DFT results

| Crystal | Case | Functional | Remark | Result |
|---|---|---|---|---|
| a-HfO2 (6.7 OH/nm²) | reaction O-H* + Hf(NMe2)4 → O-Hf(NMe2)3* + HNMe2 (Hf(NMe2)4 = tetrakis(dimethylamido)hafnium) at a full inhibitor layer of CF3C2H4SH (bound by CF3C2H4SH + OH* → C3H4SF3* + H2O; 3.3 per nm²), supercell area of 1.19 nm² | optB88-vdW//r2SCAN+rVV10 | not checked against measurements; an unconfirmed saddle; one patch of a glass that a learned potential made | energy of the transition state with respect to the separated reactants -0.54 eV; activation energy Ea referenced to the adsorbed state 0.52 eV; increase in TS energy caused by the inhibitor, relative to the uninhibited surface, each at its best site 1.47 eV |
| clean TiN(100) surface | reaction Mo(cht)(CO)3 → C10H7MoO3* + H* (by C-H scission, on the surface's metal atoms; Mo(cht)(CO)3 = tricarbonyl(cycloheptatriene)molybdenum) at a full inhibitor layer of acetylacetone (enol) (bound by Hacac → C5H7O2* + ½ H2; 3.4 per nm²), less one molecule per cell,, supercell area of 1.78 nm² | r2SCAN+rVV10 | an unconfirmed saddle | atoms-in-molecules (AIM) charge of the reacting Ti atom at the transition state 1.89 e; atoms-in-molecules (AIM) charge of the reacting C atom at the transition state -0.02 e; atoms-in-molecules (AIM) charge of the reacting H atom at the transition state -0.33 e |